Computed values

Q: What does DFT (r2SCAN) give for CdPtO3 [Cmcm]?
A: The theoretical density is 10.40 g/cm3, the decomposition energy (negative if stable) is 47 meV per atom and the cohesive energy (E_coh) is 3.96 eV per atom.

Q: What does DD-RSH-CAM with spin-orbit coupling give for CaCl₂CsI [#63]?
A: The computed minimum direct energy gap less the fundamental gap with the dielectric-dependent range-separated hybrid DD-RSH-CAM is 0.00 eV.

Q: What does DFT (r2SCAN) give for HMgRh [#139]?
A: The computed electronic band gap is 0.0 eV.

Task: estimate the DFT (r2SCAN) result for Li3YN2 [P-3m1].
Answer: largest principal effective mass of holes 2.44 m_e, energy separation to the next band at the valence band maximum 0.09 eV, minimum CB to CB+1 separation ΔE_min around the CBM 3.69 eV, minimum splitting between the top two valence bands near the VBM 0.00 eV, energy separation between the CBM and the opposite-spin conduction band edge 0.00 eV and energy separation between the VBM and the opposite-spin valence band edge 0.00 eV

Task: estimate the r²SCAN+rVV10 result for BiTe₆Y [#38].
Answer: α_sol (flat surface) 39 %, negative of the ratio of the real to the imaginary part of the permittivity at 633 nm 0.33 and reflectance at 633 nm 60 %

Q: What does DFT (r2SCAN) give for Al₅CoSc [#123]?
A: The computed electronic band gap is 0.0 eV.

Task: estimate the r²SCAN, of the electrons alone, at long wavelengths result for Cs₂Mo₃O₁₂Se [#173].
Answer: refr. index 2.002 and refractive index anisotropy (Δn) 0.243

Q: What does PBEsol, at 300 K with vibrations give for InPmTe₂ [#166]?
A: The V(300 K) from PBEsol including phonons is 33.77 Å^3/atom.

Task: estimate the DFT (r2SCAN) result for B₆C₃ScTh₂ [#191].
Answer: hyperbolic window width ΔE 0.00 eV, chroma 6, CIE 1976 lightness (L*) 70, CIE a* -3, yellowness (b*) 6 and lowest principal plasma energy 4.29 eV

Q: What does DFT (r2SCAN) give for F₇LaZr [#4]?
A: The formation energy per atom is -4.2 eV per atom.

Q: What does r²SCAN+rVV10, averaged at 300 K give for BrInTe [#14]?
A: The avg. m_h* is 0.79 m_e.

Task: estimate the DFT (r2SCAN) result for In₂LiPd [#225].
Answer: magnetization M 0.0 μB/atom